Calculated properties

When a Hf₂PSe(112̄0) slab (R3m) (5.4 Å thick layer) is calculated with DFT (PBEsol), the computed band-gap energy is 0.00 eV.
We ran hybrid DFT (HSE06) on CsRb₂Mg₁₂As₉ (Cmmm) and found that its computed band-gap energy is 1.78 eV.